Calculated properties

compound; method; valence band offset of the film with respect to the substrate [eV]; conduction band offset of the film with respect to the substrate [eV]
BaCu₂Se₂(001) grown on K₃OI(110); r²SCAN+rVV10 with HSE06 band edges; -0.0935; -0.759